Within HSE06, monoclinic BaAu3Si (space group P2_1/m, monoclinic) is found to have a density of states within about 0.4 eV of the Fermi level of 0.322 states/eV per atom.
An Al_Ge center (next to 4 Ni, 4 Pt and 1 Rh) in tetragonal RhPtNi2Ge2 (space group P4mm, tetragonal) (x_Al = 25%) was studied in HSE06, where its density of states within about 0.4 eV of the Fermi level equals 0.349 states/eV per atom.
An As_O center (site 1 of 2) in 6H-barium ruthenate (space group P6_3/mmc, hexagonal) (1 out of 18) was studied in HSE06, where its density of states within about 0.4 eV of the Fermi level equals 0.280 states/eV per atom.
A neutral Mg_Ga center in cubic MgGa12 (space group Im-3, cubic) (26-atom simulation cell) was studied in HISS, where its density of states within about 0.4 eV of the Fermi level equals 0.289 states/eV per atom.
A Ga_In center (site 1 of 2) in trigonal Sr9In3O2 (space group P-3, trigonal) (1 out of 9) was studied in r2SCAN, where its density of states within about 0.4 eV of the Fermi level equals 0.781 states/eV per atom.
A Pd_Cu center (next to 10 Cu and 2 Ge) in tetragonal Cu8Ge (space group I4/mmm, tetragonal) (1 out of 24) was studied in HSE06, where its density of states within about 0.4 eV of the Fermi level equals 0.244 states/eV per atom.
A neutral F vacancy in CaAlF6 (space group Fm-3m) (32-atom cell) was studied in PBEsol, where its density of states within about 0.4 eV of the Fermi level equals 0.941 states/eV per atom.
Within SOGGA11, a neutral V_Cu center in rhombohedral Co2CuAl2 (space group R-3m, rhombohedral) (35-atom simulation cell) is found to have a density of states within about 0.4 eV of the Fermi level of 1.104 states/eV per atom, a spin polarisation near the Fermi level of -39.58 %, a net spin moment of the cell of 12.76 μB and a largest spin moment on one atom of 1.029 μB.
A neutral V_Ti center (site 3 of 4) in monoclinic Ti7CN6 (space group C2/m, monoclinic) (42-atom simulation cell) was studied in PBEsol, where its density of states within about 0.4 eV of the Fermi level equals 0.323 states/eV per atom.
monoclinic WPdAu3 (space group Cm, monoclinic) was studied in PBEsol, where its density of states within about 0.4 eV of the Fermi level equals 0.842 states/eV per atom and its energy of mixing from WPd4 and WAu4 in the I4/m structure equals -55.77 meV/atom.
Within r2SCAN, cubic V4Co3Ru (space group Im-3m, cubic) is found to have a density of states within about 0.4 eV of the Fermi level of 0.751 states/eV per atom, a spin polarisation near the Fermi level of 65.38 % and a largest spin moment on one atom of 1.529 μB.
Within r2SCAN+SOC, an In_Si center in tetragonal SrPdAuSi2 (space group I-4m2, tetragonal) (1 out of 10) is found to have a density of states within about 0.4 eV of the Fermi level of 0.402 states/eV per atom.
Within HISS, a Sn_In center in rhombohedral SrAu2In (space group R-3m, rhombohedral) (1 out of 8) is found to have a density of states within about 0.4 eV of the Fermi level of 0.375 states/eV per atom.
rhombohedral Zr2Nb2C3 (space group R-3m, rhombohedral) was studied in r2SCAN, where its density of states within about 0.4 eV of the Fermi level equals 0.495 states/eV per atom.
orthorhombic Au5Cu6Zn (space group Immm, orthorhombic) was studied in r2SCAN, where its density of states within about 0.4 eV of the Fermi level equals 0.283 states/eV per atom.
Within r2SCAN, Fe6Co4PtNi (space group P4mm) is found to have a density of states within about 0.4 eV of the Fermi level of 0.582 states/eV per atom, a spin polarisation near the Fermi level of -54.88 % and a largest spin moment on one atom of 3.272 μB.